Simulation summary

* (103)-oriented CaPd5P2 surface (Immm, No. 71): the study of adsorption in HSE06+D4 (starting from r2SCAN's structures) adsorption energy of H by HSE06+D4 -0.83 eV, adsorption energy of S by HSE06+D4 -1.36 eV, adsorption energy of H less that of S by HSE06+D4 0.53 eV
* CaPd4P3 (P4/mmm, No. 123): r²SCAN net moment 0.0 μB/atom
* MoP2O7 (C2, No. 5): r2SCAN+U density 3.71 g/cm³, energy above competing phases 20 meV/atom
* MgPdAl (P63/mmc), (10-12) surface: r²SCAN work function 4.1 eV
* (130)-oriented MoBe surface (Cmcm, No. 63): r²SCAN surface energy 3.5 J/m2
* (010)-oriented BiIn2Te3 surface (Immm, No. 71): RPBE work function 4.2 eV
* Ca2NiC (P-6m2, No. 187): r²SCAN volume 18 Å³/atom
* Sc4GeSe3 (I4/mmm, No. 139): r2SCAN+rVV10 elongation of the equilibrium shape 1.05, flatness of the equilibrium shape 1, mean surface energy of the equilibrium shape 0.803 J/m², formation energy of a 5 nm particle -1.541 eV per atom, sphericity of the equilibrium shape 0.82